r2SCAN+rVV10 predicts that Na3YPa2Se6 (C2/m) has a minimum yttrium–selenium bond distance d_min of 2.88 Å, a minimum protactinium–selenium bond distance d_min of 2.91 Å and a minimum sodium–selenium bond distance d_min of 2.97 Å. DFT (r2SCAN) predicts that Zr5Ge3B (P63/mcm) has a minimum zirconium–boron bond distance d_min of 2.42 Å, a minimum zirconium–germanium bond distance d_min of 2.81 Å and a shortest Zr–Zr distance of 2.83 Å. r2SCAN+U+rVV10 predicts that MnRbICl₆ (No. 8) has a minimum manganese–chlorine bond distance d_min of 2.26 Å, a minimum iodine–chlorine bond distance d_min of 2.54 Å and a minimum rubidium–chlorine bond distance d_min of 3.36 Å. DFT (r2SCAN) predicts that Cu₄Y₃Ge₂Si₂ (No. 71) has a minimum copper–silicon bond distance d_min of 2.48 Å, a shortest Ge–Ge distance of 2.52 Å, a minimum yttrium–germanium bond distance d_min of 2.89 Å and a minimum yttrium–silicon bond distance d_min of 2.96 Å. DFT (r2SCAN) gives ZnBaSbF (No. 129) a minimum barium–fluorine bond distance d_min of 2.66 Å and a minimum zinc–antimony bond distance d_min of 2.75 Å. r2SCAN+rVV10 gives C₁₃H₁₄BClN₄O₄ (No. 2) a shortest C–C distance of 1.38 Å and a minimum carbon–chlorine bond distance d_min of 1.74 Å. DFT (r2SCAN) gives Li3GaGeO5 (Pna21) a minimum germanium–oxygen bond distance d_min of 1.72 Å, a minimum gallium–oxygen bond distance d_min of 1.83 Å and a minimum lithium–oxygen bond distance d_min of 1.89 Å. DFT (r2SCAN) predicts that RhMg₄ (No. 55) has a minimum magnesium–rhodium bond distance d_min of 2.64 Å. r2SCAN+rVV10 gives C₁₆H₁₂ClNO₂S (No. 9) a minimum carbon–chlorine bond distance d_min of 1.73 Å. DFT (r2SCAN) predicts that ScBiSr₂O₆ (No. 148) has a minimum bismuth–oxygen bond distance d_min of 2.09 Å, a minimum scandium–oxygen bond distance d_min of 2.09 Å and a minimum strontium–oxygen bond distance d_min of 2.52 Å. DFT (r2SCAN) gives Ni₃Zr₃As₄ (No. 220) a minimum nickel–arsenic bond distance d_min of 2.40 Å and a minimum zirconium–nickel bond distance d_min of 2.64 Å. DFT (r2SCAN) gives La2MnNiGe4 (Amm2) a minimum nickel–germanium bond distance d_min of 2.35 Å, a minimum manganese–germanium bond distance d_min of 2.46 Å and a minimum lanthanum–germanium bond distance d_min of 3.17 Å. DFT (r2SCAN) gives Ca2In9Ga (P4/mmm) a minimum indium–gallium bond distance d_min of 3.21 Å, a shortest In–In distance of 3.21 Å and a minimum calcium–indium bond distance d_min of 3.29 Å. r2SCAN+U gives PuInCs₂Cl₆ (No. 14) a minimum plutonium–chlorine bond distance d_min of 2.72 Å, a minimum indium–chlorine bond distance d_min of 3.10 Å and a minimum cesium–chlorine bond distance d_min of 3.50 Å. DFT (r2SCAN) gives RhCa₂C₂ (No. 164) a shortest C–C distance of 1.30 Å, a minimum rhodium–carbon bond distance d_min of 2.01 Å and a minimum calcium–carbon bond distance d_min of 2.66 Å. DFT (r2SCAN) predicts that CuSr₂O₂F₂ (No. 139) has a minimum copper–oxygen bond distance d_min of 1.98 Å and a minimum strontium–fluorine bond distance d_min of 2.47 Å.